Computed values

α-cristobalite SiO2(101) with 4.9 single silanols per nm², reaction O-H* + SiMe4 → O-SiMe3* + CH4 (first ligand exchange), 1.63 nm² cell by rev-vdW-DF2//r2SCAN+rVV10 (remark: r2SCAN+rVV10 missed its lab check on barriers) → forward barrier from the adsorbed state 1.69 eV, transition-state energy relative to the separated reactants 1.30 eV, Ea,rev (from adsorbed products) 2.96 eV, effective barrier with desorption included (largest climb from any state to a later one along the reaction path) 1.69 eV